First-principles data

Compound	Symmetry	Case	Theory	Result
O3-lithium cobalt oxide	-	element: Li	r²SCAN+U, harmonic	one-dimensional root-mean-square displacement of lithium at 298 K from r2SCAN+U 0.107 Å
NiO<sub>4</sub>Sr<sub>3</sub>	Immm, #71	-	r²SCAN+U+rVV10	V/N 15 Å^3/atom
F<sub>12</sub>IP<sub>2</sub>Rb<sub>3</sub>	R-3c, #167	-	r²SCAN+rVV10	ΔH<sub>f</sub> -2.9 eV per atom
Li<sub>2</sub>CaSiO<sub>4</sub> (lithium calcium silicate)	I-42m, #121	-	r2SCAN meta-GGA	mass density 2.97 g/cc; atomization energy per atom 5.57 eV per atom
InLuRu<sub>2</sub>	Fm-3m, #225	-	r2SCAN meta-GGA	net magnetic moment μ 0.1 Bohr magnetons per atom
Cl<sub>6</sub>Li<sub>2</sub>Te	Pnnm, #58	-	HSE06 hybrid DFT	calculated bandgap energy 3.4 eV
Cl<sub>6</sub>CsP	R-3m, #166	-	time-dependent LDA	energy loss at the strongest EEL peak by time-dependent density functional theory 22.6 eV
CdSnTe<sub>4</sub>Tl<sub>2</sub>	I-42m, #121	-	r²SCAN+rVV10	conduction-band effective mass 0.21 m₀
AlBCs<sub>2</sub>S<sub>4</sub>	C2, #5	-	r²SCAN, of the electrons alone, at long wavelengths	double refraction 0.185; optical refractive index 1.868
AlB<sub>4</sub>Mo	P6/mmm, #191	-	r2SCAN meta-GGA	mass density 5.36 g/cc; formation energy with respect to competing phases 85 meV per atom; atomization energy per atom 5.84 eV per atom; DOS(E<sub>F</sub>) 0.38 per eV per atom
Li<sub>2</sub>MgSb<sub>2</sub>Sr	P3m1, #156	-	r²SCAN, of the electrons alone, at long wavelengths	optical refractive index 2.983; double refraction 0.037
BaMg<sub>2</sub>	P6<sub>3</sub>/mmc, #194	-	r2SCAN meta-GGA	mass density 3.03 g/cc; formation energy with respect to competing phases -25 meV per atom; atomization energy per atom 1.92 eV per atom; DOS(E<sub>F</sub>) 0.82 per eV per atom